DFT results

DFT (PBEsol) gives HgPt5As [P4/mmm] a 300 K nanowire resistivity for a square cross section 8 nm on a side of 31.0 uOhm cm. DFT (r2SCAN) predicts that WTiLi2O6 [Pc] has a high-frequency relative permittivity of 5.11, a min ω_opt(Γ) of 100 cm⁻¹, a highest zone-centre phonon wavenumber with the longitudinal-optical (LO) correction of 953 cm⁻¹ and a mean polar phonon frequency of 210 cm⁻¹. r2SCAN+rVV10 gives RbKWO4 [C2/m] a formation enthalpy of -2.4 eV atom⁻¹. DFT (r2SCAN) gives Ta2CaO6 [Pnma] an electron DOS mass of 2.02 m₀, a smallest principal value of the conduction-band effective mass tensor of 0.87 m₀, an electron effective mass in the heaviest direction of 7.25 m₀, a splitting between the lowest and next conduction bands at the conduction band minimum of 0.15 eV, a DOS effective mass md* for holes of 9.39 m₀ and an effective hole mass mh* along the direction of smallest mass of 3.51 m₀. r2SCAN+rVV10 predicts that TlCsTe [R3m] has a V/N of 45 Å3/atom. DFT (r2SCAN) gives LuRu2In [Fm-3m] a theoretical density of 11.82 g/cm3, a cohesive energy (E_coh) of 5.07 eV atom⁻¹ and a DOS at EF of 1.22 per eV per atom. r2SCAN+rVV10 predicts that alpha-HfNI has a net spin moment of 0.0 Bohr magnetons per atom. DFT (r2SCAN) gives AlNaSiS4 [I222] a highest piezoelectric coupling k² for thickness-longitudinal vibration of 2.3 %, a d33,max of 10.4 pC/N, an e33,max of 0.27 C/m², a highest e31,f of a substrate-clamped film of 0.41 C/m², a largest g33 over all crystal orientations of 123.3 mV m/N and a maximum energy harvesting figure of merit e31,f²/ε of 2.2 GPa.